First-principles data

Within DFT-PBE, Sr2SbNbO6 (space group P4/mmm) is found to have a ΔH$_{f}$ of -2.38 eV/atom.
As measured, unstrained SnO (P4/nmm) has a smallest direct gap of 2.27 eV. Within PBEsol+D3(BJ), tin monoxide (SnO) (space group Pmn2$_{1}$) (+1% strain along the [001] axis, no transverse cell relaxation) (remark: doubtful: it relaxed to a cell whose proportions differ from the given one's by over 8%) is found to have a calculated E$_{g}$^dir of 1.501 eV.
Li2Ba2Cd3Sn3 (space group Cm) (-0.75% biaxial strain in the (100) plane) was studied in PET-OMAD-S (machine-learned potential), where its average volume per atom equals 26.3 Å³/atom.
defect chalcopyrite zinc thiogallate (space group I$\bar{4}$) (biaxially strained by +1% in the (001) plane) was studied in AM05, where its calculated band gap equals 2.36 eV.